Calculated properties

(101)-oriented alpha-cristobalite SiO2 with a silanol number of 4.9 OH/nm2 (all single silanols), reaction O-AlH2(NEtMe2)* + H2O → O-AlH(OH)(NEtMe2)* + H2 (co-reactant's ligand exchange; following O-H* + AlH3(NEtMe2) → O-AlH2(NEtMe2)* + H2; the grafted Al is bonded to one O of the surface), calculated in a cell of 1.63 square nanometers; rev-vdW-DF2//r²SCAN+rVV10 (remark: r2SCAN+rVV10 missed its lab check on barriers); intrinsic activation energy (adsorbed state to transition state) 0.52 eV; ETS relative to the separated reactants -0.19 eV; Ea,rev (from adsorbed products) 1.41 eV
β-Si3N4(0001) with a mixed termination of 6.0 NH2 nm⁻² and 6.0 NH nm⁻², etch step (*N)2(*NH)Si(OH) + H2O(g) + H2O(g) → (*N)(*NH)Si(OH)2 + *NH + H2O(g) (H2O breaking the Si-N back bond (to *N), with a second H2O as the proton's relay), computational cell spanning 1.50 nm² in the surface plane; HSE06-D3(BJ)//r²SCAN+rVV10 with a CCSD(T) cluster correction (remark: r2SCAN+rVV10 missed its lab check on barriers; a lower path may exist); barrier height ΔE‡ above the adsorbed pre-reaction complex 2.18 eV; barrier height relative to the separated reactants 1.22 eV; reverse barrier height measured from the adsorbed product state 0.52 eV; overall Ea (max. rise from any state to a later one, incl. desorption) 2.18 eV
(2×1)-reconstructed Si(100) surface with each dimer atom capped by a single I, etch step (*Si)2(*SiI)SiI + H2O(g) + H2O(g) → (*Si)2(*SiI)Si(OH) + HI(g) + H2O(g) (H2O replacing I, with a second H2O as the proton's relay), computational cell spanning 1.18 nm² in the surface plane; HSE06-D3(BJ)//r²SCAN+rVV10 with a ωB97M-V cluster correction (remark: r2SCAN+rVV10 missed its lab check on barriers; a higher saddle may lie on the way; includes the strain of a crowded layer); barrier height ΔE‡ above the adsorbed pre-reaction complex 1.21 eV; barrier height relative to the separated reactants 0.65 eV